According to r2SCAN+rVV10 shifted to the HSE06 gap, rhombohedral Au1 Ca2 P1 (R3m) has a n⊥c (λ = 589 nm) of 2.95 and a refractive index n in the crystallographic c direction at λ = 589 nm of 3.30.
According to r2SCAN shifted to the HSE06 gap, orthorhombic AgAuF4 (silver tetrafluoroaurate) (Fddd) has an index of refraction along a at a wavelength of 589 nm of 2.10, a nb(589 nm) of 1.69 and a refractive index n in the crystallographic c direction at λ = 589 nm of 1.92.
At the r2SCAN+U shifted to the HSE06 gap level, tetragonal Ba2 Fe1 Ge2 O7 (P-42_1m) shows a n⊥c (λ = 589 nm) of 1.80 and a refractive index n in the crystallographic c direction at λ = 589 nm of 1.83.
At the r2SCAN shifted to the HSE06 gap level, KHS2O7 (P21/c) shows a nb(589 nm) of 1.54, a refractive index (589 nm, 31° from c) of 1.54 and an index of refraction at 589 nm along a principal axis tilted 49° from a of 1.57.
At the r2SCAN shifted to the HSE06 gap+SOC level, monoclinic La1 Np1 O5 (C2/c) shows a refractive index (589 nm, 3° from c) of 2.10, a refractive index nearly perpendicular to (100) at a wavelength of 589 nm of 2.15 and a nb(589 nm) of 2.23.
According to r2SCAN shifted to the HSE06 gap, tetragonal Ag1 Ba1 F1 Se1 (P4/nmm) has a n⊥c (λ = 589 nm) of 2.49 and a refractive index n in the crystallographic c direction at λ = 589 nm of 2.39.
At the r2SCAN shifted to the HSE06 gap level, monoclinic Mg1 Mn5 Se6 (C2/m) shows a n (λ = 589 nm, E at 34° to b) of 2.96, an index of refraction at 589 nm along a principal axis tilted 46° from a of 3.03 and a refractive index (589 nm, 39° from c) of 3.04.
At the r2SCAN+rVV10 shifted to the HSE06 gap level, orthorhombic Cl5 Cs2 Mg1 Tl1 (Immm) shows an index of refraction along a at a wavelength of 589 nm of 1.76, a nb(589 nm) of 1.75 and a refractive index n in the crystallographic c direction at λ = 589 nm of 1.74.